wurtzite GaN (space group P6_3mc, No. 186), Ga(N), global-minimum configuration found for each charge state | r2SCAN (remark: not checked against measurements) | lowest principal elastic dipole moment at charge 0 (positive sign: defect expands the lattice): 19.1 eV | intermediate principal elastic dipole component, charge 0 (sign convention: positive = expansive): 19.1 eV | maximum eigenvalue of the elastic dipole tensor P_ij for q = 0 (positive = expansive): 29.2 eV